{"formula": "Ge1 Si2 Sn3", "sg": "Cm", "case": "neutral Sn vacancy (VSn) (site 3 of 6), 36-site supercell, all Δμ = 0 relative to the elemental phases", "xc": "PET-OMat-S (machine-learned potential)", "defect formation energy [eV]": 1.74}